First-principles data

Calculations on Cd2AgZn intermetallic (Pm) with HSE yield an E_f of -0.02 eV atom⁻¹.
Calculations on VRu2Zn (P4/mmm) (-1.5% uniaxial strain along [110]) with PET-MAD-S 1.6 (machine-learned potential) yield a volume of 13.3 Å3/atom.